Calculated properties

PBEsol gives ordered NaMnP0.25As0.75 [Pmm2, #25] (spins ferromagnetic) a lattice constant a of 3.768 Å, a lattice constant b of 7.548 Å, a lattice constant c of 7.245 Å, a density of 4.572 g/cm³ and a mean distance to the nearest neighbour of 2.518 Å.